Simulation summary

At the r2SCAN on r2SCAN+rVV10 geometries level, a surface Al atom (bonded to 3 O, and to C of the adsorbate; 0.4 Å above the adsorbate-free surface's top heavy atom; one of 2 alike) beside intact adsorbed AlMe2Cl on clean α-Al2O3(0001) surface (surface coverage 0.73 nm⁻²) shows a ground-state q_Bader(Al) of 2.46 e, a QTAIM charge of Al in the presence of the core hole, including the hole's charge of 2.85 e and a max–min spread in initial-state Al 2p3/2 chemical shifts among like atoms of 0.07 eV.